{"compound": "Cl transfer from adsorbed SiHCl3 to the Ni/Si-terminated NiSi(010) surface (unit cell with b < a < c) to give SiHCl2* and Cl*", "method": "RPBE//rev-vdW-DF2", "remark": "the reactant is unbound in this method, so this means little", "activation barrier from the adsorbed reactant [eV]": 0.26}
{"compound": "reaction N2H4* → 2 NH2* on Ru(0001) precovered with 1.9 chd per nm²", "system": "1.59 nm² cell, chd: 1,3-cyclohexadiene", "method": "r2SCAN+rVV10//rev-vdW-DF2", "remark": "the same calculation in rev-vdW-DF2 missed its lab check on clean surfaces' barriers", "activation barrier from the adsorbed reactant [eV]": 0.34, "reverse activation barrier from the separately adsorbed products [eV]": 2.35}
{"compound": "Rh(CH2CHCH2)(CO)2* → Rh(CO)2* + CH2CHCH2* on NH/Rh(211) (NH precoverage = 7.5 nm⁻²)", "system": "supercell area of 1.07 nm²", "method": "optB88-vdW//rev-vdW-DF2", "remark": "the same calculation in rev-vdW-DF2 missed its lab check on clean surfaces' barriers; the layer rearranges into a higher form than its reference, and a lower one may exist", "activation barrier from the adsorbed reactant [eV]": 0.42, "energy of the transition state relative to the gas-phase reactant [eV]": -1.73}
{"compound": "the reaction CH3CH2CH3* → CH3CH2CH2* + H* on Pt(111)", "method": "optB88-vdW//rev-vdW-DF2", "remark": "the same calculation in rev-vdW-DF2 missed its lab check", "activation barrier from the adsorbed reactant [eV]": 0.76, "energy of the transition state relative to the gas-phase reactant [eV]": 0.25}
{"compound": "the reaction cyclo[CH(SiH3)CHCHCHCH]* → (Cp)* + SiH3* on Mo/Si-terminated tetragonal MoSi2(110)", "method": "r2SCAN+rVV10//rev-vdW-DF2", "remark": "the same calculation in rev-vdW-DF2 missed its lab check; the barrier may be far too high, as the path may not begin at the reactant's lowest pose", "activation barrier from the adsorbed reactant [eV]": 1.19, "energy of the transition state relative to the gas-phase reactant [eV]": -1.42}
{"compound": "reaction Hf(CH3)2Cp2* → Hf(CH2)(CH3)Cp2* + H* on Si-terminated HfSi(210) (axes b < c < a)", "method": "optB88-vdW//rev-vdW-DF2", "remark": "the same calculation in rev-vdW-DF2 missed its lab check", "activation barrier from the adsorbed reactant [eV]": 1.01, "energy of the transition state relative to the gas-phase reactant [eV]": -0.36}
{"compound": "reaction Al(CH3)(Cp)* → Al(CH3)* + (Cp)* on Al/Cu-terminated η2-CuAl(001) (axes b < c < a)", "method": "r2SCAN+rVV10//rev-vdW-DF2", "remark": "the same calculation in rev-vdW-DF2 missed its lab check; the saddle has no imaginary mode on a rigid slab", "activation barrier from the adsorbed reactant [eV]": 0.10}
{"compound": "the reaction SiH2Cl2* → SiH2Cl* + Cl* on Si-terminated Mo3Si(110) precovered with 3.7 PF3 per nm²", "system": "1.35 nm² cell", "method": "optB88-vdW//rev-vdW-DF2", "remark": "the same calculation in rev-vdW-DF2 missed its lab check on clean surfaces' barriers; the layer rearranges into a higher form than its reference, and a lower one may exist; an adsorbed state may be short-lived", "activation barrier from the adsorbed reactant [eV]": 0.31}
{"compound": "reaction Ir(C2H4)2(Cp)* → Ir(cyclo[CCHCHCHCH])(C2H4)2* + H* on Ir(111) precovered with 3.7 NH per nm²", "system": "supercell area of 1.61 nm²", "method": "rev-vdW-DF2", "remark": "this method missed its lab check on clean surfaces' barriers; the layer has a lower arrangement that the search missed; the layer rearranges into a lower form than its reference; the search may have missed a lower arrangement of the layer", "activation barrier from the adsorbed reactant [eV]": 0.36}
{"compound": "Rh(C2H4)2* → Rh(C2H4)* + C2H4* on the Al/Rh-terminated RhAl(110) surface with 11.9 preadsorbed Al atoms/nm²", "system": "supercell area of 1.01 nm²", "method": "r2SCAN+rVV10//rev-vdW-DF2", "remark": "the same calculation in rev-vdW-DF2 missed its lab check on clean surfaces' barriers", "activation barrier from the adsorbed reactant [eV]": 0.03, "reverse activation barrier from the separately adsorbed products [eV]": 1.32}
{"compound": "splitting of CH3CH(CH)NCHCNC(CH3)CH3* into CH3C(CH3)NCCHN* + CH3CHCH* on the mixed cobalt/silicon-terminated CoSi2(110) surface", "method": "optB88-vdW//rev-vdW-DF2", "remark": "the same calculation in rev-vdW-DF2 missed its lab check", "activation barrier from the adsorbed reactant [eV]": 0.73}
{"compound": "Al(CH3)F2(ads) → AlF2(ads) + CH3(ads) on NiAl(100) with Al termination", "method": "RPBE//rev-vdW-DF2", "activation barrier from the adsorbed reactant [eV]": 0.63, "energy of the transition state relative to the gas-phase reactant [eV]": -1.21}
{"compound": "reaction Ru(CH3NC(CH3)NCH2)(Me-amd)(CO)2* → Ru(Me-amd)(CO)2* + CH3NC(CH3)NCH2* on Al/Ru-terminated RuAl(110)", "system": "Me-amd: N,N'-dimethylacetamidinate", "method": "r2SCAN+rVV10//rev-vdW-DF2", "remark": "the same calculation in rev-vdW-DF2 missed its lab check; the barrier may be far too high, as the path may not begin at the reactant's lowest pose; the slab's lower magnetic state isn't used", "activation barrier from the adsorbed reactant [eV]": 1.06}
{"compound": "CH3CH2CH2(ads) → CH3CH2CH(ads) + H(ads) on Al/Cu-terminated θ-CuAl2(101)", "method": "RPBE//rev-vdW-DF2", "activation barrier from the adsorbed reactant [eV]": 1.40}
{"compound": "the reaction AlH3(N(CH3)3)* → AlH3* + N(CH3)3* on Al/Co-terminated CoAl(110) precovered with 14.3 Al per nm²", "system": "0.91 nm² cell", "method": "optB88-vdW//rev-vdW-DF2", "remark": "the same calculation in rev-vdW-DF2 missed its lab check on clean surfaces' barriers", "activation barrier from the adsorbed reactant [eV]": 0.69, "energy of the transition state relative to the gas-phase reactant [eV]": -1.04}
{"compound": "the reaction Hf(N(CH3)2)4(NH)* → Hf(HN(CH3)2)(N(CH3)2)3N* on Hf/N-terminated HfN(100)", "method": "r2SCAN+rVV10//rev-vdW-DF2", "remark": "the same calculation in rev-vdW-DF2 missed its lab check", "activation barrier from the adsorbed reactant [eV]": 1.60}
{"compound": "the reaction SiH3CH3* → CH3* + SiH3* on Si-terminated MnP-type RhSi(011) (axes b < a < c) precovered with 8.8 CH3 per nm²", "system": "1.58 nm² cell", "method": "optB88-vdW//rev-vdW-DF2", "remark": "the same calculation in rev-vdW-DF2 missed its lab check on clean surfaces' barriers; the layer rearranges into a lower form than its reference; the layer has a lower arrangement that the search missed; counts from the reactant's rearranged layer; the top may be too high, as its layer is in a higher form than the reactant's; the search may have missed a lower arrangement of the layer; only an estimate, as no saddle converged", "activation barrier from the adsorbed reactant [eV]": 3.49}
{"compound": "reaction CH3* → CH2* + H* on Si-terminated tetragonal WSi2(112) precovered with 4.8 CH3 per nm²", "system": "supercell area of 1.24 nm²", "method": "RPBE//rev-vdW-DF2", "remark": "the surface itself rearranges", "activation barrier from the adsorbed reactant [eV]": 0.64, "reverse activation barrier from the separately adsorbed products [eV]": 0.79, "energy of the transition state less that on the clean surface, both relative to the gas [eV]": 0.51}
{"compound": "the reaction HCHO* → CH2* + O* on Mo(110) precovered with 6.2 Br per nm²", "system": "1.12 nm² cell", "method": "RPBE//rev-vdW-DF2", "activation barrier from the adsorbed reactant [eV]": 0.40, "reverse activation barrier from the separately adsorbed products [eV]": 2.21, "energy of the transition state less that on the clean surface, both relative to the gas [eV]": 0.78}
{"compound": "reaction H2* → 2 H* on Si-terminated IrSi(011) (axes b < a < c) precovered with 12.7 H per nm²", "system": "supercell area of 1.57 nm²", "method": "r2SCAN+rVV10//rev-vdW-DF2", "remark": "the same calculation in rev-vdW-DF2 missed its lab check on clean surfaces' barriers; DFT didn't follow the whole path", "activation barrier from the adsorbed reactant [eV]": 0.10, "reverse activation barrier from the separately adsorbed products [eV]": 0.75, "energy of the transition state relative to the gas-phase reactant [eV]": 0.03}
{"compound": "reaction Ti(CH3)2Cp2* → Ti(CH3)2(Cp)* + (Cp)* on Si/Ti-terminated C54-TiSi2(131) (axes a < b < c)", "method": "optB88-vdW//rev-vdW-DF2", "remark": "the same calculation in rev-vdW-DF2 missed its lab check; only an estimate, as no saddle converged", "activation barrier from the adsorbed reactant [eV]": 1.21, "energy of the transition state relative to the gas-phase reactant [eV]": -0.73}
{"compound": "SiI2N(CH3)2* → N(CH3)2* + SiI2* step on the Si-terminated ZrSi2(021) slab (bulk axes ordered c < a < b)", "method": "optB88-vdW//rev-vdW-DF2", "remark": "the same calculation in rev-vdW-DF2 missed its lab check; the barrier may be too low, as DFT didn't follow the whole path", "activation barrier from the adsorbed reactant [eV]": 0.38}
{"compound": "the reaction Si3H8* → SiH3SiHSiH3* + H* on Ni-terminated δ-Ni2Si(100) (axes b < a < c) precovered with 5.7 Cl per nm²", "system": "1.05 nm² cell", "method": "RPBE//rev-vdW-DF2", "remark": "an adsorbed state may be short-lived; it may split as it lands", "activation barrier from the adsorbed reactant [eV]": 0.71}
{"compound": "HCl* dissociation to Cl* + H* on Al-terminated ZrAl3(110) (D0₂₃ structure)", "method": "rev-vdW-DF2", "remark": "this method missed its lab check", "activation barrier from the adsorbed reactant [eV]": 0.07, "energy of the transition state relative to the gas-phase reactant [eV]": -0.19}